When NbP (space group Fm-3m) is calculated with revPBE, the density of states within about 0.2 eV of the Fermi level is 0.763 states/eV per atom.
When matlockite-type BaClF (at 3 GPa) is calculated with r2SCAN+D4, the hole mass (harmonic mean over directions) is 1.418 m_e.
We ran DFT-LDA on Ag2Cu2PF (space group P4mm) (at 15 GPa) and found that its density of states within about 0.2 eV of the Fermi level is 0.249 states/eV per atom.
When FeNiRu2 (space group C2/m) (-2.4% biaxial strain in the (001) plane) is calculated with GGA-PBEsol, the magnetic moment is 0.49 μB per atom.
We ran GGA-PBEsol on HfTa2N3 (space group P-3m1) and found that its volume is 10.7 Å³ per atom.
We ran GGA-PBE on cubic antiperovskite Ca3OPb (at 2 GPa) (remark: without LO-TO splitting) and found that its highest zone-center phonon is 285 cm⁻¹.
We ran PET-OMat-S (machine-learned potential) on cubic CoLa2MnO6 and found that its bulk modulus is 176 GPa.
We ran PET-OMat-S (machine-learned potential) on Bi2CoIn2Ni (space group R3m) (+0.75% uniaxial strain along [0001]) and found that its energy relative to the unstrained cell is 0.148 meV/atom and its uniaxial stress, positive in tension is 0.290 GPa.
We ran PBE+D3(BJ) on chalcopyrite As2CdSi (+4.5% biaxial strain in the (001) plane) and found that its volume is 24.6 Å³ per atom.
When Hf4S2Se3Te3 (space group P3m1) is calculated with r2SCAN+rVV10, the density is 7.284 g/cm³, the mean distance to the nearest neighbour is 2.696 Å, the lattice constant a is 3.707 Å, the lattice constant c is 26.78 Å and the mean distance from the Hf site to its first shell of neighbours is 2.711 Å.
When C5Si5SnZr (space group Cm) is calculated with MACE-MPA-0 (machine-learned potential), the shear modulus (Hill average) is 69.48 GPa and the Young's modulus (Hill average) is 179.6 GPa.
We ran DFT-LDA on Mg4SSeTe2 (space group P-42m) and found that its volume is 28.3 Å³ per atom.
We ran PET-OMat-S (machine-learned potential) on Mn3Sb2Ta3 (space group Pmm2) (+1.2% biaxial strain in the (010) plane) and found that its volume is 17.2 Å³ per atom.
We ran PBE+D3(BJ) on Al2AsB2N3 (space group P3m1) and found that its density is 3.027 g/cm³, its mean distance to the nearest neighbour is 1.806 Å, its lattice constant a is 2.897 Å, its lattice constant c is 29.07 Å and its mean distance from the As site to its 3 nearest neighbours is 2.344 Å.
When Al2AsSb (space group P3m1) is calculated with GGA-PBEsol, the formation energy is -0.23 eV per atom.
When Be3CdO4 (space group Pm) is calculated with CHGNet 0.3.0 (machine-learned potential), the volume is 9.7 Å³ per atom.